Computed values

rev-vdW-DF2 on r²SCAN+rVV10 geometries predicts that the reaction Ge-Se + HF → Ge-F + H-Se of one molecule with one Ge-Se bond in amorphous GeSe2 (lowest found in a search over such bonds) (remark: barely checked against measurements; a learned potential made the glass; probably about 0.2 eV too low, to judge by coupled cluster on molecules) has a transition-state energy (relative to the free gas and the empty glass) of 0.33 eV.
RPBE//rev-vdW-DF2 predicts that the surface step RuCl4* + Al* → RuCl3* + AlCl* on the Al-terminated RuAl(100) surface carrying 14.9 preadsorbed Al per nm² (periodic surface cell of 1.07 square nanometres) (remark: an adsorbed state may be short-lived; the layer is metastable; the barrier may be too low, as DFT didn't follow the whole path; only an estimate, as no saddle converged; further bonds break past the saddle) has an activation barrier from the separately adsorbed reactants of 0.68 eV.
transition-state theory with Eckart tunneling on CCSD(T)//ωB97X-D3(BJ) (ωB97X-V for some structures) predicts that the gas-phase reaction between RuCl2(CO)3 and SiF2 yielding the insertion product Ru(SiClF2)Cl(CO)3 (remark: the same calculation in ωB97M-V missed its lab check on rates; in ωB97M-V at 300 °C it's limited by collisions, so only an upper bound; part of the path wasn't followed, so the barrier may be higher; overstated, as the saddle lies below the reactants; may be far slower at low pressure; its basis overbinds saddles with such heavy atoms, so the barrier is probably too low) has a log10 of the rate constant in cm³ molecule⁻¹ s⁻¹ (100 °C, high-pressure limit) of -9.5, a log10 of the rate constant in cm³ molecule⁻¹ s⁻¹ (200 °C, high-pressure limit) of -9.5, a log10 of the rate constant in cm³ molecule⁻¹ s⁻¹ (300 °C, high-pressure limit) of -9.4 and a log10 of the rate constant in cm³ molecule⁻¹ s⁻¹ (400 °C, high-pressure limit) of -9.4.
HSE06 gives Ge on Al's site next to a vacancy of N in wurtzite AlN in P63mc (net spin 1 μB at charge -1 and 0 μB at charge -2, in a metastable form at charge -2) (remark: one charge is never the lowest (negative U); such values missed their lab check) a relaxation energy (charge -1, from the geometry of charge -2) of 0.95 eV, a Huang Rhys factor (charge -1, from the geometry of charge -2) of 25, an effective phonon energy (charge -1, along the -1/-2 configuration coordinate) of 32 meV, a relaxation energy (charge -2, from the geometry of charge -1) of 0.79 eV, a Huang Rhys factor (charge -2, from the geometry of charge -1) of 22 and an effective phonon energy (charge -2, along the -1/-2 configuration coordinate) of 30 meV.
r²SCAN on r²SCAN+rVV10 geometries gives a Si atom (in BrSi; bonded to Br, and to 4 Co of the surface) of reacted SiBr4 (split into BrSi (on Co) and 3 × Br (on Co)) on bare Co(0001) (coverage 1.19 per nm²) (remark: other products may be lower) a Bader charge of Si (ground state) of 0.91 e, a Bader charge of Si (with the core hole, counting its charge) of -0.02 e and an adsorbate's gain of Bader electrons with the core hole (which overstates the charge transfer) of 1.60.
HSE06 gives O on As's site in zinc-blende AlAs in F-43m (net spin 1 μB at charge 0 and 0 μB at charge -1) (remark: such energies were too low in their lab check) a vertical photoionization energy (electron release from charge -1) of 1.55 eV and a vertical emission energy if radiative (hole capture at charge -1) of 0.54 eV.
r²SCAN on HSE06 geometries gives a nearest-neighbor P_Ge–Y_Ge pair in hexagonal GeO2 (charge +1, spin 1/2, about C1 symmetry, nucleus: Ge with 4 O at 1.74 Å, 4.42 Å from the atom with the most spin) (remark: a lower, rearranged state exists) a quadrupole coupling eQVzz/h of ⁷³Ge of 7.39 MHz and a net spin on the atom (in its Voronoi cell) of 0.000 electrons.
RPBE predicts that a 4-atom rhodium cluster adsorbed on θ-TaN(0001) whose next N sites are all filled by NH (lowest-lying isomer found, unreacted with the support) (remark: the same calculation in r2SCAN+rVV10 missed its lab check; the intact adatom is only metastable; rests on an intact structure that is metastable against reacting with the surface; an idealized termination) has a binding energy per atom against isolated adatoms (positive if bound) of 1.66 eV.
HSE06 predicts that Si on C's site near the interface of SiO2 on 4H-SiC(1-100) (2.1 Å into the 4H-SiC from interface 2, at a site bonded to 4 Si) (remark: one site in one model) has a net spin moment (charge state 0) of 0.00 μB, a length of the Si atom's shortest bond, to C (charge state 0) of 1.861 Å and an intrinsic atomic orbital (IAO) charge of the Si atom (charge state 0) of 0.81 e.
r²SCAN predicts that the 10 non-hydroxyl O atoms (those within 4 Å of the defect) at interstitial H (charge -1; as a hydroxyl; nearest metals Zn at 2.6 Å, Zn at 2.6 Å, In at 2.6 Å, In at 2.8 Å and In at 2.8 Å) in non-crystalline In–Ga–Zn oxide with [In]:[Ga]:[Zn] = 2:1:3 (remark: not checked against measurements; a learned potential made the glass; it may ionize in a larger cell; metals trap two of the electrons, and in HSE06 such forms are almost never as stable as charge +1; includes a lasting rearrangement of the glass; without the cell's charged background, about 0.2 eV higher per unit of positive charge) has a mean initial-state O 1s binding-energy shift (relative to the same atoms without the defect) of 0.04 eV.
HSE06 on r²SCAN geometries gives an O atom (bonded to 1 Ga and 2 Zn; to 1 Ga and 3 Zn without the defect; 3.05 Å from the defect) at an O vacancy holding one H (charge -1; as H on metal; the missing O was bonded to 2 Ga and 2 Zn; nearest metals Ga at 1.6 Å, Ga at 2.1 Å, Zn at 2.4 Å, Zn at 3.3 Å and Zn at 3.4 Å) in amorphous Ga-Zn oxide (Ga:Zn = 2:1) (remark: such values missed their lab check; a learned potential made the glass; metals trap two of the electrons; includes a lasting rearrangement of the glass) a quadrupole coupling C_Q of ¹⁷O of 4.26 MHz.
ωB97M-V/SMD//B3LYP-D4 predicts that NH2O⁻-mediated Ge–Si bond scission in the SiGe model cluster Ge(SiH3)2(OH)-SiH3 in water (3 extra explicit H2O, [etchant] = 1 M, associative pathway) (remark: this method missed its lab check; no saddle was found, so a constrained structure stands in for it) has a Gibbs energy of the second transition state relative to the separated reactants (Ge-Si breaks, 25 °C) of 84.3 kJ/mol.
HSE06 predicts that an O vacancy with added H near the interface of monoclinic HfO2(001) on amorphous SiO2 (2.5 Å from interface 1 in m-HfO2) (remark: one site in one model; a metastable level; the passivant doesn't stay bonded at the defect; a nearby site is lower; a lower state of another sort isn't counted; its depth differs with its charge; this method missed its lab check) has a transition level above valence band of monoclinic HfO2 (+2/+1) of 2.13 eV.
ωB97M-V/C-PCM//B3LYP-D4 gives the aqueous cleavage of the Ga-O bond of Ga(OH)2(H2O)-OSn(OH)3 (a cluster model of an oxide of In, Ga, Zn or Sn, such as IGZO or ITO) by H2O2 (keeping its O-O bond) (3 further explicit waters, etchant at 1 mol/L, a path on which the metal first binds the new group) (remark: this method missed its lab check; the metal has fewer neighbors than in many solids, so may react far more easily than its film; the metal may hold too few waters; ωB97M-V's barriers on metals are below measured ones; forms with a further bridge, which can be much lower, were left out) a Gibbs energy barrier at 25 °C (largest rise from the reactants or any minimum reached first) of 54.0 kJ/mol and a log10 of the Eyring rate per bond in s⁻¹ (25 °C, 1 mol/L of etchant) of 3.3.
HSE06 (partly with r²SCAN force constants) + T-matrix and Boltzmann transport gives Ir on Ga's site in zinc-blende GaAs in F-43m (charge +1, 1 unpaired electron, no free-carrier scattering, 1e20 defects/cm³, 300 K, relaxation-time approximation) (remark: the same calculation in r2SCAN missed its lab check on dopants that give free carriers; the defect's scattering is probably a little low; leaves out scattering by the defect's spin or reorientation; rough, as its electronic state depends on the k-points) a phonon frequency (below which 50% of the heat is carried) of 2.5 THz and a phonon mean free path (below which 50% of the heat is carried) of 50 nm.
rev-vdW-DF2 gives an ordered monolayer of the alkene C6H12 (Ge-H* + R-CH=CH2 → Ge-CH2CH2R*, R = butyl) on H-terminated Ge(111) (one H per surface Ge atom) (areal density 3.61 nm⁻², 1-molecule supercell) (remark: this kind of calculation missed its lab check; such changes were mostly too negative) a change in work function on coating (the step in the vacuum level, with no band bending) of -0.70 eV.
HSE06 on r²SCAN geometries predicts that a Zn atom (bonded to 4 O; 3.62 Å from the defect) at an O vacancy (charge +2; the missing O was bonded to 1 Ga and 3 Zn; nearest metals Zn at 1.7 Å, Zn at 2.4 Å, Ga at 2.4 Å, Zn at 3.0 Å and Ga at 3.3 Å) in non-crystalline In–Ga–Zn oxide with [In]:[Ga]:[Zn] = 1:1:2 (remark: such values missed their lab check; a learned potential made the glass; includes a lasting rearrangement of the glass) has a quadrupole coupling C_Q of ⁶⁷Zn of 22.7 MHz.
B3LYP-D4/C-PCM gives transition state 2 of the SiF3-NHSiH3 + OH⁻ reaction in water (Si-N cleavage, silicon nitride cluster model) (1 further explicit water, etchant at 1 mol/L, associative path; at this point: Si-N breaks and 2 H transfers) a Si-N distance (bond to the leaving group) of 1.933 Å and a magnitude of the imaginary frequency of 522 cm-1.
r²SCAN gives an In atom (with a share of the trapped electrons; neighbours O at 2.10, 2.20 and 2.21 Å; nearest metal Ga at 2.74 Å; 2.1 Å from the defect) at an O vacancy holding one H (charge -1; as H on metal; the missing O was bonded to 2 In and 2 Ga; nearest metals Ga at 1.6 Å, In at 2.1 Å, Ga at 2.2 Å, In at 2.8 Å and Zn at 3.4 Å) in amorphous In-Ga-Zn oxide (In:Ga:Zn = 3:2:1) (remark: not checked against measurements; a learned potential made the glass; it may ionize in a larger cell; metals trap two of the electrons, and in HSE06 such forms are almost never as stable as charge +1; without the cell's charged background, about 0.2 eV higher per unit of positive charge; with the core hole its sign may differ) an initial-state In 1s binding-energy shift (relative to its element's mean in the defect-free film) of 0.25 eV and an initial-state In 1s binding-energy shift (relative to the same atom without the defect) of -0.15 eV.
LAK on r²SCAN geometries predicts that an O atom (bonded to 3 Zn at 1.85 to 1.88 Å) in amorphous gallium zinc oxide with an atomic Ga:Zn ratio of 1:5 (pristine, quenched model 3) (remark: such values missed their lab check; a learned potential made the glass) has a quadrupole coupling C_Q of ¹⁷O of 4.44 MHz.
r²SCAN predicts that an O atom (bonded to 1 In and 2 Ga; 3.90 Å from the defect) at interstitial H (charge -1; as H on metal; nearest metals Ga at 1.7 Å, In at 1.9 Å, In at 2.4 Å, Ga at 2.9 Å and Ga at 3.4 Å) in amorphous indium gallium oxide with an atomic In:Ga ratio of 1:2 (remark: such values missed their lab check; a learned potential made the glass; usually not the lowest form at this charge) has a quadrupole coupling C_Q of ¹⁷O of 4.19 MHz and a field-gradient asymmetry η of 0.28.
HSE06 gives the point defect Cu_Sn in rutile SnO2 (spin state with total moment 3 μB for defect charge 0 and 2 μB for defect charge -1) (remark: the spin is unsure; such energies were too low in their lab check) a vertical emission energy if radiative (electron capture at charge 0) of 0.98 eV and a vertical photoionization energy (hole release from charge 0) of 1.88 eV.
ωB97M-V/C-PCM//B3LYP-D4 predicts that the aqueous cleavage of the In-O bond of [In(OH)3-OSi(OH)3]⁻ (a cluster model of a silicate of In) by H2O2 (keeping its O-O bond) (3 further explicit waters, etchant at 1 mol/L, a path on which the metal first binds the new group) (remark: this method missed its lab check; includes the metal's uptake of water; the metal may hold too few waters; forms with a further bridge, which can be much lower, were left out) has a Gibbs energy of the product complex relative to the separated reactants (25 °C) of -3.3 kJ/mol.
HSE06 predicts that the point defect Rh_Si in beta-SiC (3C polytype, charge -1, spin 1, about Cs symmetry, nucleus: C with 3 Si at 1.84 to 1.87 Å and 1 Rh at 2.02 Å, 2.02 Å from the atom with the most spin, the lower in isotropic coupling's size of 2 such) (remark: the ground state is unsure) has an isotropic ¹³C hyperfine coupling a of 1.49 MHz, an axial ¹³C hyperfine coupling b (A∥ = a + 2b) of 4.16 MHz, a net spin on the atom (in its Voronoi cell) of 0.111 electrons, a net s spin on the atom (in its PAW sphere) of 0.002 electrons and a net p spin on the atom (in its PAW sphere) of 0.043 electrons.